{"formula": "amorphous SiO2 with 4.1 Si-CH3 per nm²", "case": "band of the antisymmetric C-H stretch of CH3 bonded to Si (11 modes per cell), cell covering 1.5 square nanometres", "xc": "rev-vdW-DF2", "remark": "one small patch, and a learned potential made the glass", "mean length of the stretching bonds [Å]": 1.100}
{"formula": "Si(100)-(2×1), with one H on each dimer atom", "case": "band of the antisymmetric Hf-Cl stretch of Cl bonded to Hf (2 modes per cell) at the reacting site after the step Si-H* + HfCl4 → Si-HfCl3* + HCl, 1.2 nm² cell", "xc": "GGA-PBEsol", "remark": "the product may have lower forms", "mean length of the stretching bonds [Å]": 2.296}
{"formula": "Ge(110) surface with all other sites capped by H", "case": "band of the Ge-H stretch of GeH bonded to three Ge (2 modes per cell) at the reacting site before the step H2S(g) → SH* + H* (at two bonded surface atoms (bare Ge and bare Ge)), cell covering 1.4 square nanometres", "xc": "r2SCAN+rVV10", "mean length of the stretching bonds [Å]": 1.547, "Cartesian force constant between the bond's two atoms (along the bond) [eV/Å²]": 14.5}
{"formula": "hydroxylated monoclinic HfO2(-111) with terminal and bridging OH densities of 2.3 and 2.3 nm⁻² respectively", "case": "band of the C-C stretch of CH bonded to two C (mixed with the bend of CH bonded to two C; skeletal bend at CH bonded to two C; the 3rd highest in wavenumber of 3 such; one mode per cell) at the reacting site after the step OH* + aniline → NHPh* + H2O, cell covering 1.3 square nanometres", "xc": "rev-vdW-DF2", "remark": "the product may have lower forms", "mean length of the stretching bonds [Å]": 1.397}